Computed values

short-circuited TiN(111)/Pca2_1-Hf0.5Zr0.5O2(001)/TiN(111) heterostructure with each electrode terminated by its N plane, 8 cation planes thick, ordered alloy, rock-salt TiN strained to fit the film, abrupt single-domain model, polarization counted from cubic fluorite, with 1/2 O removed for each outermost cation at its top interface, at the bottom electrode by PBEsol on r2SCAN+rVV10 geometries (remark: the same calculation in r2SCAN+rVV10 missed its lab check; an electrode reconstructed; includes any change in the interface's bonding) → change in the electron barrier on polarization switching (pointing away from the electrode minus toward it) -1.69 eV